Calculated properties

YCu2Si2 (I4/mmm), (100) surface, 7.9 Å film / DFT (PBEsol) / E$_{surf}$: 1.86 J/m^2
hafnium titanium niobium nitride HfTi$_{4}$NbN$_{6}$ (Pm), neutral B interstitial (B$_{\mathrm{i}}$), 24-atom cell / HISS / density of electronic states g(E) within roughly 0.4 eV on either side of the Fermi level: 0.302 states/eV per atom
cadmium mercury selenide Cd$_{4}$HgSe$_{5}$ (I$\bar{4}$m2) / Stillinger-Weber (force field) (remark: without LO-TO splitting) / top zone-centre optical mode: 257 cm-1
calcium zirconium lead oxide Ca$_{2}$ZrPbO$_{6}$ (R3) / vdW-DF2 / incompressibility: 110 GPa
tantalum tungsten titanium carbide Ta$_{2}$WTiC$_{4}$ (I$\bar{4}$m2), (100) slab, 11.0 Å film / HSE06 hybrid DFT (remark: doubtful: it includes the strain energy of another functional's geometry) / E$_{surf}$: 1.59 J/m^2
Yb$_{4}$H$_{4}$Br$_{3}$Cl (I4mm) / DFT (PBEsol) (remark: doubtful) / relative permittivity ε$_{r}$ (electronic contribution, averaged over directions): 7.063 / polarization-averaged long-wavelength refractive index: 2.658
intermetallic ScZrIrAg (F$\bar{4}$3m), neutral Ag-on-Zr antisite (Ag$_{\mathrm{Zr}}$), 32-atom cell / optB88-vdW / density of electronic states g(E) within roughly 0.4 eV on either side of the Fermi level: 0.714 states/eV per atom
barium titanium fluoride BaTiF$_{5}$ (C2/c), neutral F vacancy (V$_{\mathrm{F}}$) (site 2 of 3), 42-atom cell / r2SCAN meta-GGA / net spin magnetisation per cell: 7 Bohr magnetons / largest local spin magnetic moment μ$_{spin}$: 1.224 Bohr magnetons